Calculated properties

## ordered Sn0.5Si0.5S2 in No. 10
DFT (LDA) results
hole mass (harmonic mean over directions): 0.630 m_e

## Zn2SSe in P3m1
MS2 results
hole mass (harmonic mean over directions): 0.358 m_e

## In2GeSiO7 in No. 8
SCAN results
remark: doubtful
hole mass (harmonic mean over directions): 1.825 m_e

## Hg2FI in I4mm
rev-vdW-DF2 results
hole mass (harmonic mean over directions): 0.638 m_e

## ordered ZnSn0.5Ge0.5O3 in No. 146
DFT-PBE results
hole mass (harmonic mean over directions): 2.672 m_e

## Sr2TiSnO6 in No. 123
DFT-r2SCAN results
remark: doubtful
hole mass (harmonic mean over directions): 1.139 m_e

## Na2LiS3 in No. 38, (001) biaxial strain, ε = -1%
DFT-PBE results
hole mass (harmonic mean over directions): 0.907 m_e

## ordered CdTe0.75Se0.25 in No. 215, in the Hg4Te3Se lattice
DFT-PBEsol results
hole mass (harmonic mean over directions): 0.120 m_e

## caesium iodide in No. 225, (001) biaxial strain, ε∥ = +3%, ε⊥ = 0
DFT-PBEsol results
hole mass (harmonic mean over directions): 1.253 m_e
energy relative to the unstrained cell: 7.133 meV/atom
mean in-plane stress, positive in tension: 0.646 GPa

## ordered MoSe0.5S1.5 in No. 156, (0001) biaxial strain, ε = +1.6%
DFT (LDA) results
hole mass (harmonic mean over directions): 0.701 m_e
energy relative to the unstrained cell: 7.289 meV/atom
mean in-plane stress, positive in tension: 4.256 GPa

## ordered PbS0.4Se0.6 in No. 166
DFT-PBEsol results
remark: doubtful
hole mass (harmonic mean over directions): 0.110 m_e

## K2PdC2 in No. 164, in the Rb2PdC2 lattice
DFT-PBEsol results
remark: doubtful
hole mass (harmonic mean over directions): 0.730 m_e

## HfSiO4 in P2, -2.25% uniaxial strain along [010]
DFT-PBEsol results
remark: doubtful
hole mass (harmonic mean over directions): 2.724 m_e

## ordered Sn0.125Si0.875C in No. 6
GFN1-xTB (tight binding) results
hole mass (harmonic mean over directions): 1.123 m_e
shear modulus (Hill average): 125.2 GPa
Young's modulus (Hill average): 310.1 GPa
Poisson's ratio (Hill average): 0.239
Vickers hardness (empirical estimate): 18.90 GPa

## nitratine (nitrate of soda) in No. 167, +1.5% [0001]/[11-20] shear strain
DFT-PBEsol results
remark: doubtful
hole mass (harmonic mean over directions): 6.805 m_e

## AlBPSb in No. 160
PBEsol+D3(BJ) results
hole mass (harmonic mean over directions): 0.255 m_e

## CdHg2Zn2S5 in Imm2
DFT-PBE results
hole mass (harmonic mean over directions): 0.220 m_e

## Cs2AgYCl6 in No. 225
DFT-PBE results
hole mass (harmonic mean over directions): 0.949 m_e

## Mg2CdZn3O6 in No. 8, (001) biaxial strain, ε = +1%
DFT-PBE results
remark: doubtful: the differences between the cells may be largely numerical noise or rounding
hole mass (harmonic mean over directions): 0.715 m_e

## alpha-disodium disulfide, (0001) biaxial strain, ε = -2%
DFT-PBE results
hole mass (harmonic mean over directions): 1.043 m_e
energy relative to the unstrained cell: 4.521 meV/atom
mean in-plane stress, positive in tension: -1.403 GPa

## cubic perovskite caesium cadmium fluoride in No. 221, (001) biaxial strain, ε∥ = +2%, ε⊥ = 0
DFT-r2SCAN results
remark: doubtful
hole mass (harmonic mean over directions): 1.038 m_e

## In2Ga2P3As in Pmm2, +2% uniaxial strain along [100]
DFT (LDA) results
hole mass (harmonic mean over directions): 0.106 m_e
energy relative to the unstrained cell: 2.971 meV/atom
uniaxial stress, positive in tension: 2.063 GPa

## InGa2N3 in No. 156
DFT (LDA) results
hole mass (harmonic mean over directions): 0.309 m_e

## Si2N2O in Cmc21, -1% uniaxial strain along [100]
DFT (LDA) results
hole mass (harmonic mean over directions): 2.278 m_e